DFT results

r2SCAN meta-GGA gives 4H-SiC:Be (P63mc, [Be] = 3.0×10²¹ cm⁻³, 6.25% of C sites) (dopants: neutral and periodic, site: quasi-cubic, neighbors: 4 Si, lattice: undoped r2SCAN, site symmetry: 3m, SOC: off) (remark: not checked against measurements; another form is close in energy, and other methods may prefer it; the valence band edge is ill-defined) a computed centroid of the lowest majority-spin in-gap impurity band above the VBM of 0.07 eV, a computed minimum energy of the lowest spin-majority impurity band in the band gap, measured from the valence band maximum of -0.66 eV, a computed top of the lowest majority-spin impurity band in the gap above the valence band edge of 0.88 eV, an occupancy of the lowest majority-spin impurity band in the band gap of 100 %, a Be character of the lowest majority spin in-gap impurity band of 24 % and a Be neighbor projection of the lowest majority-spin in-gap impurity band of 32 %. r2SCAN meta-GGA gives In_Si at the Si core of the Lomer edge dislocation in SiC [F-43m, #216] (Burgers vector 1/2⟨110⟩, line along ⟨110⟩, glide plane (001), core structure: 5/7 ring, one defect per 12.3 Å of line) (remark: the crystal between the cell's cores is strongly sheared) a d<sub>NN</sub>(In), bulk, q = -1 of 2.12 angstrom and a q_Löwdin(In), bulk, defect charge -1 of 0.66 e.